r2SCAN meta-GGA gives hexagonal Ti3AgN2 (P63/mmc) an intrinsic resistivity at 300 K of 48 μΩ·cm.
r2SCAN meta-GGA predicts that cubic IrPtCuGa (F-43m) has an intrinsic resistivity at 300 K of 5 μΩ·cm.
r2SCAN meta-GGA predicts that copper has an intrinsic resistivity at 300 K of 2 μΩ·cm. Experiment gives it a resistivity of 1.7 μΩ cm (fcc, 298 K).
r2SCAN meta-GGA predicts that cubic MgZrRhIn (F-43m) has an intrinsic resistivity at 300 K of 85 μΩ·cm.
r2SCAN meta-GGA gives rhombohedral Li2Si (R-3m) an intrinsic resistivity at 300 K of 18 μΩ·cm.
DFT (PBEsol) predicts that tetragonal BaZnGeSi2 (I-4m2) has an intrinsic resistivity at 300 K of 33 μΩ·cm.
DFT (PBEsol) gives tetragonal MgNi2Ga (P4/mmm) an intrinsic resistivity at 300 K of 8 μΩ·cm.
r2SCAN meta-GGA gives BaRhIrGa2 (I-4m2) an intrinsic resistivity at 300 K of 33 μΩ·cm.
DFT (PBEsol) predicts that trigonal Li3O (P-31m) (remark: doubtful) has an intrinsic resistivity at 300 K of 44 μΩ·cm.
DFT (PBEsol) predicts that LaRuNiP2 (I-4m2) has an intrinsic resistivity at 300 K of 121 μΩ·cm.
DFT (PBEsol) predicts that hexagonal Ru6Ge2Si (P-6) (remark: doubtful) has an intrinsic resistivity at 300 K of 195 μΩ·cm.
DFT (PBEsol) gives tetragonal YScCu2 (P4/mmm) an intrinsic resistivity at 300 K of 23 μΩ·cm.
r2SCAN meta-GGA predicts that rhombohedral CaZn2Al (R-3m) has an intrinsic resistivity at 300 K of 20 μΩ·cm.
r2SCAN meta-GGA gives tetragonal Ta3Nb5 (P4/mmm) an intrinsic resistivity at 300 K of 21 μΩ·cm.
r2SCAN meta-GGA gives tetragonal NbTi2InB (P4/mmm) an intrinsic resistivity at 300 K of 83 μΩ·cm.
r2SCAN meta-GGA gives trigonal Zr2O (P-3m1) an intrinsic resistivity at 300 K of 24 μΩ·cm.
DFT (PBEsol) predicts that orthorhombic Ta2NbN3 (Ima2) has an intrinsic resistivity at 300 K of 12 μΩ·cm.
DFT (PBEsol) predicts that tetragonal TaTiSi (I4/mmm) (on the lattice of ZrTiSi) has an intrinsic resistivity at 300 K of 31 μΩ·cm.
DFT (PBEsol) gives tetragonal Ru2Rh (I4/mmm) an intrinsic resistivity at 300 K of 8 μΩ·cm.
r2SCAN meta-GGA predicts that Ta2W3Ti2 (R-3m) has an intrinsic resistivity at 300 K of 34 μΩ·cm.
r2SCAN meta-GGA predicts that C15 Laves phase BaPt2 (remark: doubtful: two programs disagree under PBEsol) has an intrinsic resistivity at 300 K of 28 μΩ·cm.
DFT (PBEsol) gives orthorhombic ZrRuPtZn (Pmmm) an intrinsic resistivity at 300 K of 10 μΩ·cm.
DFT (PBEsol) predicts that tetragonal AuCu6Zn (P4/mmm) (on the lattice of NiCu6Zn) has an intrinsic resistivity at 300 K of 3 μΩ·cm.
DFT (PBEsol) gives tetragonal NbWO4 (P-421m) an intrinsic resistivity at 300 K of 80 μΩ·cm.